DFT results

BEEF-vdW gives a (001) slab of Sr2Ag (C2/m) (thickness t = 22.5 Å) a N(E) within ~0.2 eV of EF of 0.801 states/eV per atom.
DFT-HSE06 gives a (10-10) slab of YPd2Sn (P6_3/mmc) (thickness t = 11.8 Å) a N(E) within ~0.2 eV of EF of 0.372 states/eV per atom.
DFT-HSE06 gives a (110) slab of CoNi5Cu4 (P4/mmm) (thickness t = 3.5 Å) (remark: doubtful: the cells may be in different spin or electronic states, so their differences needn't come from the stated change) a N(E) within ~0.2 eV of EF of 0.138 states/eV per atom, a spin polarization around the Fermi energy of 26.21 % and a largest atomic spin magnetic moment of 2.219 μ_B.
DFT-PBEsol gives the (100) surface of YMn2Ge2 (I4/mmm) (3.9 Å film) a N(E) within ~0.2 eV of EF of 0.735 states/eV per atom, a spin polarization around the Fermi energy of -36.55 % and a largest atomic spin magnetic moment of 2.828 μ_B.
DFT-PBEsol predicts that SrRuP (P4/nmm) has a N(E) within ~0.2 eV of EF of 0.601 states/eV per atom, a GH of 33.22 GPa, a polycrystalline Young's modulus (Hill) of 79.72 GPa, an elastic tensor component C11 of 150.4 GPa, an elastic tensor component C12 of 48.57 GPa and an elastic tensor component C13 of 17.10 GPa.
HSEsol+SOC predicts that a (100) slab of Ir2Pt (I4/mmm) (thickness t = 8.2 Å) has a N(E) within ~0.2 eV of EF of 0.811 states/eV per atom.
vdW-DF2 predicts that a (110) slab of Mg3Au4Zn (P4/mmm) (thickness t = 6.9 Å) has a N(E) within ~0.2 eV of EF of 0.283 states/eV per atom.
r2SCAN+SOC gives a (0001) slab of D019 Co3Pt (thickness t = 4.1 Å) a N(E) within ~0.2 eV of EF of 0.858 states/eV per atom, a largest atomic spin magnetic moment of 2.107 μ_B and a magnitude of the largest atomic orbital magnetic moment of 0.123 μ_B.
DFT (LDA) gives a (110) slab of HfAu2Zn (Fm-3m) (thickness t = 9.2 Å) a N(E) within ~0.2 eV of EF of 0.557 states/eV per atom.
DFT-r2SCAN predicts that a (101)-cut slab of WRh3Al2 (approximately 11 Å in thickness, {301}-oriented in the parent tetragonal frame, cobalt in place of the outermost aluminum) has a N(E) within ~0.2 eV of EF of 0.465 states/eV per atom, a spin polarization around the Fermi energy of -0.53 % and a largest atomic spin magnetic moment of 2.320 μ_B.
DFT-PBEsol gives a (001)-cut slab of Ti3Zn2O (roughly 8 angstroms thick, using the ordered phase's crystallographic axes) a N(E) within ~0.2 eV of EF of 0.881 states/eV per atom.
DFT-PBEsol predicts that the (110) surface of Pd7In3 (C2/m) (7.8 Å film) has a N(E) within ~0.2 eV of EF of 0.439 states/eV per atom.
HISS+SOC gives Zr2MoGe2 (P4/mbm) a N(E) within ~0.2 eV of EF of 0.216 states/eV per atom.
DFT-r2SCAN gives a (010) slab of RhSn4 (Ccce) (thickness t = 11.5 Å) a N(E) within ~0.2 eV of EF of 0.430 states/eV per atom.
MS1 gives a (100) slab of Hf4TiN5 (I4/m) (thickness t = 7.0 Å) a N(E) within ~0.2 eV of EF of 0.418 states/eV per atom.
DFT-r2SCAN gives the (010) surface of Au9Sn (C2/m) (8.3 Å film) a N(E) within ~0.2 eV of EF of 0.322 states/eV per atom.
r2SCAN+rVV10 predicts that a (001) slab of TiCoP (Pnma) (thickness t = 6.8 Å) has a N(E) within ~0.2 eV of EF of 0.839 states/eV per atom.
OFR2 gives Hf2IrPd (Cmcm) a N(E) within ~0.2 eV of EF of 0.660 states/eV per atom.
DFT-HSE06 gives a (100) slab of La2AlSi (P2_1/m) (thickness t = 5.8 Å) a N(E) within ~0.2 eV of EF of 1.103 states/eV per atom.
vdW-DF3-opt2 gives a (110) slab of Pt4AuCu (P4/mmm) (thickness t = 3.9 Å) a N(E) within ~0.2 eV of EF of 1.722 states/eV per atom.
DFT-r2SCAN gives a (110) slab of Y2ZnIn (P4/mmm) (thickness t = 7.6 Å) a N(E) within ~0.2 eV of EF of 0.784 states/eV per atom.
DFT-HSE06 predicts that a (001) slab of HfAg (P4/nmm) (thickness t = 19.6 Å) has a N(E) within ~0.2 eV of EF of 0.573 states/eV per atom.
AM05 predicts that HfZrCN (P3m1) has a N(E) within ~0.2 eV of EF of 0.234 states/eV per atom.
DFT-HSE06 predicts that a (010) slab of Ag2Al (P2_1/m) (thickness t = 6.0 Å) has a N(E) within ~0.2 eV of EF of 0.249 states/eV per atom.
r2SCAN+SOC predicts that TaTcIrAl (F-43m) has a N(E) within ~0.2 eV of EF of 0.028 states/eV per atom.
DFT-PBEsol gives a (100) slab of BaCoSi (P4/nmm) (thickness t = 9.7 Å) a N(E) within ~0.2 eV of EF of 0.742 states/eV per atom, a spin polarization around the Fermi energy of -0.27 % and a largest atomic spin magnetic moment of 0.045 μ_B.
r2SCAN+D3(BJ)-ATM gives YRhPdZn (F-43m) a N(E) within ~0.2 eV of EF of 0.502 states/eV per atom and a Fermi-surface average of vF of 4.411 10⁵ m/s.
HSE03 gives a (110) slab of Ag3SiTe4 (Pmn2_1) (thickness t = 11.3 Å) a N(E) within ~0.2 eV of EF of 0.486 states/eV per atom.
DFT (LDA) gives a (110) slab of Ag9Cu (Pmmm) (thickness t = 6.9 Å) (remark: doubtful) a N(E) within ~0.2 eV of EF of 0.249 states/eV per atom.
N12 gives PtAu5Ag4 (P4/mmm) a N(E) within ~0.2 eV of EF of 0.299 states/eV per atom.
DFT (LDA) predicts that Y5Au4Al (P4/mmm) has a N(E) within ~0.2 eV of EF of 0.590 states/eV per atom.
DFT-HSE06 gives HfNbWC3 (P3m1) a N(E) within ~0.2 eV of EF of 0.276 states/eV per atom.